Simulation summary

Formula & Case & Method & Remark & Thermochemical onset at 0 K [eV] \\
\hline
gas-phase reaction e + SiClI2 → SiI2 + Cl⁺ + 2e & - & PBE0-D3(BJ)//ωB97X-D3(BJ) & not checked against measurements & 16.06 \\
dissociative electron attachment to gas-phase TaCl4(O2CH) forming O2CH⁻ and TaCl4 & - & PBE0-D3(BJ)//ωB97X-D3(BJ) & not checked against measurements & 0.72 \\
the gas-phase dissociative electron attachment e⁻ + AlF3(NCMe) → AlF3⁻ + MeCN & NCMe: acetonitrile & PBE0-D3(BJ)//ωB97X-D3(BJ) & not checked against measurements & 0.31 \\
loss of H⁻ from HCOOH on gas-phase electron attachment to leave neutral O2CH & parent molecule: formic acid & ωB97M-V//ωB97X-D3(BJ) & not checked against measurements & 3.99 \\
gas-phase ion-pair formation e⁻ + nPrCHO → CH2CHO⁻ + C2H5⁺ + e⁻ & parent molecule: butanal & PBE0-D3(BJ)//ωB97X-D3(BJ) & not checked against measurements & 9.78 \\
the gas-phase dissociative ionization e⁻ + SiH2(NMe2) → SiH2⁺ + NMe2 + 2 e⁻ & - & B2GP-PLYP-D3(BJ)//ωB97X-D3(BJ) & not checked against measurements & 11.96 \\
dissociative ionization of gas-phase CH2FCN by electron impact to give CHFCN⁺ + H + 2e⁻ & parent molecule: fluoroacetonitrile & CCSD(T)//ωB97X-D3(BJ) & - & 13.77 \\
the gas-phase dissociative ionization e⁻ + HCOCl → CHCl + O⁺ + 2 e⁻ & - & CCSD(T)//ωB97X-D3(BJ) & not checked against measurements; a ground state's spin is unsure; spin-contaminated & 21.21 \\
gas-phase dissociative ionization e⁻ + Zr(SMe)4 → Zr(SMe)3 + SMe⁺ + 2 e⁻ & - & PBE0-D3(BJ)//ωB97X-D3(BJ) & not checked against measurements & 12.74 \\
gas-phase ion-pair formation e⁻ + GaMe2Et → GaMeEt⁺ + CH3⁻ + e⁻ & - & r2SCAN-D4//ωB97X-D3(BJ) & not checked against measurements & 9.02 \\
gas-phase dissociative ionization e⁻ + GeCl3(OPh) → GeCl3⁺ + OPh + 2 e⁻ & - & r2SCAN-D4//ωB97X-D3(BJ) & not checked against measurements & 11.18 \\
gas-phase dissociative ionization e⁻ + MoO2Cl2(NMe3) → MoO2Cl(NMe3)⁺ + Cl + 2 e⁻ & - & PBE0-D3(BJ)//ωB97X-D3(BJ) & not checked against measurements & 10.27 \\
gas-phase dissociative electron attachment e⁻ + Ge(OH)(dmap) → Ge(OH) + dmap⁻ & dmap: 1-dimethylamino-2-propoxo & PBE0-D3(BJ)//ωB97X-D3(BJ) & not checked against measurements & 2.61 \\
gas-phase reaction e + SnF4(AsH3) → SnF3(AsH3) + F⁺ + 2e & - & PBE0-D3(BJ)//ωB97X-D3(BJ) & not checked against measurements & 21.90 \\
the gas-phase dissociative ionization e⁻ + PbOCl → PbCl + O⁺ + 2 e⁻ & - & ωB97M-V//ωB97X-D3(BJ) & not checked against measurements & 16.41 \\
dissociative ionization of gas-phase BBrI by electron impact to give BI⁺ + Br + 2e⁻ & - & PBE0-D3(BJ)//ωB97X-D3(BJ) & not checked against measurements & 12.29 \\
dipolar dissociation (DD) channel e⁻ + Ta(SiH3)F4 → F⁻ + [Ta(SiH3)F3]⁺ + e⁻ (gas phase) & - & r2SCAN-D4//ωB97X-D3(BJ) & not checked against measurements & 9.98 \\
Br-loss channel forming CHI2⁻ in DEA to gaseous CHBrI2 & - & B2GP-PLYP-D3(BJ)//ωB97X-D3(BJ) & not checked against measurements & 0.65 \\
the gas-phase ion-pair formation e⁻ + α-terpinene → C7H9⁻ (SMILES CC1=CC=[C]CC1) + iPr⁺ + e⁻ & parent molecule: 1-isopropyl-4-methyl-1,3-cyclohexadiene & r2SCAN-D4//ωB97X-D3(BJ) & not checked against measurements & 10.50 \\
gas-phase dissociative ionization e⁻ + Mo(iPrCp)2H → Mo(iPrCp)H⁺ + iPrCp + 2 e⁻ & - & ωB97M-V//ωB97X-D3(BJ) & not checked against measurements; a ground state's spin is unsure & 11.08 \\
F-loss channel forming GeCl3⁻ in DEA to gaseous GeFCl3 & - & B2GP-PLYP-D3(BJ)//ωB97X-D3(BJ) & not checked against measurements & 1.27 \\
gas-phase reaction e + NbCl4 → NbCl3 + Cl⁺ + 2e & - & PBE0-D3(BJ)//ωB97X-D3(BJ) & not checked against measurements & 17.10 \\
ion-pair production in the gas phase (e + RhH(CO)4 → CO⁺ + RhH(CO)3⁻ + e) & - & r2SCAN-D4//ωB97X-D3(BJ) & not checked against measurements & 13.31 \\
gas-phase dissociative electron attachment e⁻ + Mo(allyl)(CO)2 → Mo(allyl)(CO)⁻ + CO & - & PBE0-D3(BJ)//ωB97X-D3(BJ) & not checked against measurements; a ground state's spin is unsure & 1.00 \\
gas-phase dissociative electron attachment e⁻ + c-C4F7 → C4F6 (SMILES FC1(F)[C]C(F)(F)C1(F)F) + F⁻ & parent molecule: heptafluorocyclobutyl radical & B2GP-PLYP-D3(BJ)//ωB97X-D3(BJ) & not checked against measurements & 1.84 \\
gas-phase ion-pair formation e⁻ + W(NtBu) → W⁻ + NtBu⁺ (rearranged) + e⁻ & - & PBE0-D3(BJ)//ωB97X-D3(BJ) & not checked against measurements & 10.13 \\
dipolar dissociation (DD) channel e⁻ + SiHFCl2 → H⁻ + [SiFCl2]⁺ + e⁻ (gas phase) & - & B2GP-PLYP-D3(BJ)//ωB97X-D3(BJ) & not checked against measurements & 11.55 \\
the gas-phase dissociative ionization e⁻ + BCl2(OMe) → BCl(OMe) + Cl⁺ + 2 e⁻ & - & B2GP-PLYP-D3(BJ)//ωB97X-D3(BJ) & not checked against measurements & 17.96 \\
C-loss channel forming CH⁻ in DEA to gaseous C2H & parent molecule: ethynyl radical & PBE0-D3(BJ)//ωB97X-D3(BJ) & not checked against measurements & 6.34 \\
the gas-phase dissociative electron attachment e⁻ + Nb(NtBu)(OH)2 → Nb(NtBu)(OH) + OH⁻ & - & PBE0-D3(BJ)//ωB97X-D3(BJ) & not checked against measurements; a ground state's spin is unsure & 3.64 \\
the gas-phase dissociative ionization e⁻ + RhOCl2 → RhCl2 + O⁺ + 2 e⁻ & - & B2GP-PLYP-D3(BJ)//ωB97X-D3(BJ) & not checked against measurements & 17.68 \\
the gas-phase dissociative ionization e⁻ + Au(CO) → Au + CO⁺ + 2 e⁻ & - & B2GP-PLYP-D3(BJ)//ωB97X-D3(BJ) & not checked against measurements & 14.66 \\